| Crystal | Space group | System | Functional | Remark | Mean electron mass [electron masses] |
|---|---|---|---|---|---|
| Li5PSe | P4/mmm | - | PBEsol | - | 0.46 |
| MgAt2 | P-3m1 | - | rev-vdW-DF2 | - | 0.14 |
| C4H8N10O8 | P-1 | -0.8% isotropic strain within the (010) plane | r2SCAN+D3(BJ) | doubtful | 4.40 |
| copper manganese titanium sulfide (Cu2MnTiS4) | Fmm2 | - | AM05 | - | 0.77 |
| SnH3BCl5NSi | P21/m | - | LDA | - | 1.85 |
| magnesium tin telluride (Mg2SnTe4) | I-42m | - | GLLB-SC | - | 0.55 |
| tantalum niobium oxide (Ta3NbO10) | Cm | - | r2SCAN | doubtful | 0.47 |
| disodium peroxide (NaO) | Cmce | - | HSE06 | - | 0.91 |
| CdBH5 | C2/c | on the lattice of ZnBH5 | HSE06 | - | 0.60 |
| Pb4GeS2Se3 | R-3m | - | r2SCAN+rVV10 | doubtful | 0.14 |
| Cd6Se4TeS | C222 | - | PBEsol | - | 0.05 |
| strontium tin oxide (SrSnO3) | Imma | uniaxial strain ε = +3.6% along [010] | HSE06 | - | 0.31 |
| Hf2TeOH2Br2 | Pm | - | rev-vdW-DF2 | - | 0.75 |
| barium lead zirconium oxide (Ba2PbZr3O9) | C2 | - | LDA | - | 0.61 |
| calcium magnesium manganese selenide (CaMg2MnSe4) | Fmmm | - | r2SCAN | - | 0.30 |
| strontium zirconium nitride (SrZrN2) | I-42d | 4.5 GPa | LAK | - | 0.70 |
| calcium lithium antimonide (CaLi4Sb2) | R-3m | - | r2SCAN | - | 0.38 |
| Cd2HgZnTe4 | Cm | +4.5% shear strain between [001] and [010] | r2SCAN | - | 0.06 |
| C4SeS5 | Pc | 2 GPa | r2SCAN+D3(BJ) | - | 0.80 |
| rubidium silver bromide (Rb2AgBr7) | I4/mmm | - | MS1 | - | 0.36 |
| C38H40Cl6N6O2S2 | P-1 | - | rVV10 | doubtful | 1.13 |
| ZnMg3Se2Te2 | Pmm2 | - | r2SCAN | - | 0.21 |
| pyrite-type GeN2 | Pa-3 | - | r2SCAN | - | 0.51 |
| C10H12Sb2O4 | P-1 | - | HISS+SOC | - | 1.54 |
| lanthanum indium sulfide (LaInS2) | R-3m | -3% isotropic strain within the (0001) plane | r2SCAN | doubtful | 1.21 |
| BiSbO4 | Cmc21 | - | rSCAN | - | 1.62 |
| Al4CdSb4Se | R3m | +2.4% strain along [11-20], no Poisson relaxation | r2SCAN | - | 0.13 |
| brownmillerite In2Sr2O5 | - | -1.6% isotropic strain within the (100) plane | r2SCAN | - | 0.32 |
| Hf3Pt2NiGe3 | P3m1 | - | r2SCAN-L | - | 1.04 |
| CH7N7O4 | Pc | - | HSE06+D3(BJ) | - | 5.98 |
| gallium aluminum nitride (Ga7AlN8) | Cm | 4 GPa | PBEsol | - | 0.20 |
| magnesium orthostannate (Mg2SnO4) | C2/m | - | HSE06 | - | 0.32 |